* lanthanum tantalate [Cmc21], La 3d5/2 level: HSE06 binding energy from the valence band top 827.04 eV
* Sr5Nb4O15 [P-3c1], Sr 3d5/2 core level: HSE06 binding energy from the valence band top 129.29 eV
* cubic zirconium vanadate [Pa-3], V 2p level, reference: vanadium, in space group 229: r²SCAN binding energy from the valence band top 514.42 eV, binding energy shift 2.32 eV, initial state part of the shift 0.26 eV, screening part of the shift 2.07 eV
* Ba4O12TiZr3 [I4mm], Ti 2p level, reference: titanium, in space group 194: r²SCAN binding energy from the valence band top 455.60 eV, binding energy shift 1.80 eV, initial state part of the shift -0.06 eV, screening part of the shift 1.85 eV
* α-magnesium sesquicarbide, C 1s level, reference: graphite, in space group 194: r²SCAN binding energy from the valence band top 283.04 eV, binding energy shift -1.36 eV, initial state part of the shift -1.40 eV, screening part of the shift 0.04 eV
* strontium pyrotantalate [Cmcm], Ta 4f7/2 level: HSE06 binding energy from the valence band top 22.75 eV
* lanthanum oxyorthosilicate [C2/c], O 1s level: HSE06 binding energy from the valence band top 526.58 eV
* zinc dicyanamide [Pnma], C 1s level, reference: graphite, in space group 194: r²SCAN binding energy from the valence band top 285.54 eV, binding energy shift 1.14 eV, initial state part of the shift -0.55 eV, screening part of the shift 1.69 eV
* GaO6Y3 [Cmc21], Ga 2p level, reference: gallium, in space group 64: r²SCAN binding energy from the valence band top 1115.23 eV, binding energy shift -1.17 eV, initial state part of the shift -3.21 eV, screening part of the shift 2.04 eV
* β-V2O5 [P21/m], O 1s core level: HSE06 binding energy from the valence band top 526.46 eV
* N8O6P6Sr3 [P-3], Sr 3d level, reference: strontium, in space group 225: r²SCAN binding energy from the valence band top 132.80 eV, binding energy shift -1.40 eV, initial state part of the shift -3.42 eV, screening part of the shift 2.02 eV
* CaCuO2 [P4/mmm], O 1s level, reference: IrO2, in space group 136: r²SCAN binding energy from the valence band top 528.69 eV, binding energy shift -1.31 eV, initial state part of the shift -2.23 eV, screening part of the shift 0.92 eV
* Al2O3 [Pbcn], O 1s core level, reference: IrO2, in space group 136: r²SCAN binding energy from the valence band top 528.71 eV, binding energy shift -1.29 eV, initial state part of the shift -3.98 eV, screening part of the shift 2.69 eV
* ordered In0.875Al0.125As [F-43m], In 3d level, reference: indium, in space group 139: r²SCAN binding energy from the valence band top 443.90 eV, binding energy shift 0.00 eV, initial state part of the shift -0.54 eV, screening part of the shift 0.54 eV
* InMgMoO4 [Imma], O 1s level, reference: IrO2, in space group 136: r²SCAN binding energy from the valence band top 530.39 eV, binding energy shift 0.39 eV, initial state part of the shift -1.05 eV, screening part of the shift 1.44 eV
* calcium orthostannate [Pbam], Sn 3d level, reference: white tin, in space group 141: r²SCAN binding energy from the valence band top 484.00 eV, binding energy shift -0.90 eV, initial state part of the shift -2.74 eV, screening part of the shift 1.85 eV
* BaF6Te [Fdd2], Te 3d level, reference: NiTe2, in space group 164: r²SCAN binding energy from the valence band top 575.93 eV, binding energy shift 3.31 eV, initial state part of the shift 0.12 eV, screening part of the shift 3.19 eV
* 1T-tin diselenide, Sn 3d5/2 level: HSE06 binding energy from the valence band top 482.43 eV
* double perovskite barium indium niobate, In 3d5/2 level: HSE06 binding energy from the valence band top 439.20 eV
* C4H6PtS6 [P21/c], Pt 4f core level, reference: platinum, in space group 225: r²SCAN binding energy from the valence band top 72.83 eV, binding energy shift 1.76 eV, initial state part of the shift 0.00 eV, screening part of the shift 1.76 eV
* Ga2S4Te [I4/m], S 2p level, reference: 2H-TaS2, in space group 194: r²SCAN binding energy from the valence band top 161.32 eV, binding energy shift 0.51 eV, initial state part of the shift 0.14 eV, screening part of the shift 0.37 eV
* chalcopyrite zinc tin phosphide [I-42d], Sn 3d level, reference: white tin, in space group 141: r²SCAN binding energy from the valence band top 485.58 eV, binding energy shift 0.68 eV, initial state part of the shift 0.01 eV, screening part of the shift 0.67 eV
* Pt2Se3Tl [P-3m1], Se 3d level, reference: 2H-NbSe2, in space group 194: r²SCAN binding energy from the valence band top 54.01 eV, binding energy shift 0.91 eV, initial state part of the shift 0.79 eV, screening part of the shift 0.11 eV
* brannerite-type magnesium metavanadate, Mg 2p level, reference: magnesium, in space group 194: r²SCAN binding energy from the valence band top 48.10 eV, binding energy shift -1.40 eV, initial state part of the shift -3.52 eV, screening part of the shift 2.12 eV